Computed values

reduced-density amorphous InGaZnO4 (ρ = 5.53 g cm⁻³), O atom (bonded to 2 In and 2 Zn; 3.39 Å from the defect) at an O vacancy (charge 0; the missing O was bonded to 2 In and 1 Ga; nearest metals In at 1.9 Å, In at 2.0 Å, Ga at 2.9 Å, Zn at 3.9 Å and Zn at 4.0 Å) by LAK on r2SCAN geometries (remark: such values missed their lab check; a learned potential made the glass) -> quadrupole coupling C_Q of ¹⁷O 2.79 MHz
a-In–Ga–Zn–O with cation ratio In:Ga:Zn = 2:1:1, O atom (bonded to 3 In at 2.07 to 2.17 Å), quenched sample no. 2, free of defects by HSE06 on r2SCAN geometries (remark: such values missed their lab check; a learned potential made the glass) -> quadrupole coupling C_Q of ¹⁷O 4.35 MHz